A15 Mo$_3$Sn (space group Pm$\bar{3}$n), (100) surface by r2SCAN → work function 4.26 eV
Rh4CuIn5 (space group P4/m), (121) surface by r²SCAN+rVV10 → work function 4.69 eV
rhombohedral LiScRh$_4$Ga$_2$ (space group R$\bar{3}$m), (01$\bar{1}$8) surface by r2SCAN → work function 4.19 eV
Ge3Ni3Sm (space group I4/mmm, tetragonal), (100) slab, NSP calculation by r2SCAN → work function 4.18 eV
rhombohedral Ti$_2$NS$_2$ (space group R$\bar{3}$m), (0001) surface by r2SCAN → work function 5.89 eV
tetragonal Ta$_2$VO$_6$ (space group I4$_1$/amd), (105) surface by r2SCAN → work function 4.18 eV
HfTaSi (space group Pnma), (103) surface by r2SCAN → work function 4.11 eV
orthorhombic Tb$_3$Pd$_3$Ga$_8$ (space group Imm2), (100) surface by r2SCAN → work function 4.13 eV
SrTa2N2 (space group R-3m), (01-15) surface by r2SCAN → work function 2.60 eV
tetragonal Ti$_2$CO (space group I4$_1$/amd), (101) surface by r2SCAN → work function 2.07 eV
Pt3AuSi (space group P4/nmm), (102) surface by r2SCAN → work function 5.24 eV
monoclinic Fe$_2$Pd$_7$ (space group C2/m), (11$\bar{3}$) surface by r2SCAN → work function 4.88 eV
hexagonal KTaTe$_2$ (space group P6$_3$/mmc), (10$\bar{1}$2) surface by r²SCAN+rVV10 → work function 3.17 eV
orthorhombic LuNi (space group Cmcm), (111) surface, treated as non-magnetic by r2SCAN → work function 3.60 eV
orthorhombic LaCu$_3$ (space group Cmcm), (010) surface by r2SCAN → work function 3.26 eV
rhombohedral UTaC$_2$ (space group R$\bar{3}$m), (10$\bar{1}$4) surface by r2SCAN → work function 2.89 eV
monoclinic ReIrSi$_2$ (space group P2$_1$), (10$\bar{1}$) surface by r2SCAN → work function 5.21 eV
Ta6B4C5 (space group C2/m), (001) surface by r2SCAN → work function 6.49 eV
orthorhombic CsBaAu$_3$ (space group Pmmn), (001) surface by r2SCAN → work function 1.61 eV
rhombohedral Mg$_3$Ge$_2$Se$_2$ (space group R$\bar{3}$m), (01$\bar{1}$8) surface by r²SCAN+rVV10 → work function 3.29 eV
tetragonal SrLa$_2$Sb$_2$Se$_3$ (space group P4/nmm), (001) surface by r²SCAN+rVV10 → work function 2.94 eV
hexagonal Ba$_5$Bi$_3$ (space group P6$_3$/mcm), (0001) surface by r²SCAN+rVV10 → work function 1.66 eV
monoclinic ordered RhIn$_{0.8}$Al$_{0.2}$ (space group C2/m), (010) surface by r²SCAN+rVV10 → work function 4.73 eV
cubic Ti$_2$MoFe (space group Fm$\bar{3}$m), (311) surface by r2SCAN → work function 3.59 eV
NaZr2TaC2S2 (space group R-3m), (01-18) surface by r2SCAN → work function 3.59 eV
hexagonal Hf$_6$Sn$_3$C$_4$ (space group P6$_3$/mmc), (0001) surface by PBEsol → work function 5.00 eV
tetragonal TiV$_2$Tc$_2$ (space group I4/mmm), (105) surface by r2SCAN → work function 4.69 eV
orthorhombic W$_2$Be$_3$Si (space group Cmcm), (100) surface by r2SCAN → work function 4.77 eV
tetragonal Zr$_4$MoC$_5$ (space group I4/m), (001) surface by r2SCAN → work function 3.60 eV
orthorhombic Ta$_3$Ir$_{12}$As$_2$ (space group C222), (010) surface by r2SCAN → work function 4.81 eV
hexagonal KTa$_3$S$_6$ (space group P$\bar{6}$2m), (0001) surface by r2SCAN → work function 2.28 eV
trigonal SbTe$_2$ (space group P$\bar{3}$m1), (0001) surface by r²SCAN+D4 → work function 5.17 eV